Calculated properties

According to r²SCAN on HSE06 geometries, the lithium–yttrium complex (Li<sub>Al</sub>–Y<sub>Al</sub>) in wurtzite aluminum nitride [P6<sub>3</sub>mc] (charge -1, spin 1/2, about Cs symmetry, nucleus: Al with 4 N at 1.87 to 1.90 Å, 3.09 Å from the atom with the most spin) has a quadrupole coupling eQVzz/h of ²⁷Al of -1.69 MHz and a net spin on the atom (in its Voronoi cell) of -0.001 electrons.
According to DD-PBE0 on HSE06 geometries, the germanium–nitrogen complex (Ge<sub>Al</sub>–N<sub>O</sub>) in corundum (alumina) (charge +1, spin 1/2, about C1 symmetry, nucleus: Al with 5 O at 1.82 to 1.98 Å and 1 N at 2.05 Å, 2.05 Å from the atom with the most spin) (remark: the sign means little, as η is near 1) has a quadrupole coupling eQVzz/h of ²⁷Al of -3.72 MHz.